First-principles data

Formula & Space group & Functional & Absorption of a small sphere in water (400 to 700 nm) [μm²/μm³] & Absorption of a small sphere in water (700 to 1350 nm) [μm²/μm³] \\
\hline
YScPd4Ga2 & P-6m2 & DFT (r2SCAN) & 22 & 5.6 \\
orthorhombic Ca$_2$Pd & Pnma, orthorhombic & DFT (r2SCAN) & 38 & 5.2 \\
Ca2IrCu3Sn4 & P-4m2 & DFT (r2SCAN) & 23 & 4.4 \\
Sr4Pt9Al13 & P-6m2 & DFT (r2SCAN) & 27 & 4.0 \\
orthorhombic Y$_3$Cu$_4$Ge$_4$ & Immm, orthorhombic & DFT (r2SCAN) & 17 & 7.2 \\
tetragonal ScPd$_8$ & I4/mmm, tetragonal & DFT (r2SCAN) & 16 & 4.2 \\
rhombohedral La$_3$Ir$_2$ & R$\bar{3}$, rhombohedral & DFT (r2SCAN) & 13 & 5.7 \\
cubic ordered Hf$_{0.75}$Ti$_{0.25}$N & Pm$\bar{3}$m, cubic & DFT (r2SCAN) & 61 & 1.5 \\
tetragonal ZrPTe & P4/nmm, tetragonal & r2SCAN+rVV10 & 8.6 & 8.1 \\
orthorhombic Ti$_6$CuC$_4$ & Cmcm, orthorhombic & DFT (r2SCAN) & 13 & 6.5 \\
cubic ScCuAuIn & F$\bar{4}$3m, cubic & DFT (r2SCAN) & 18 & 5.0 \\
tetragonal ZrMnCoP$_2$ & I$\bar{4}$m2, tetragonal & DFT (r2SCAN) & 14 & 6.0 \\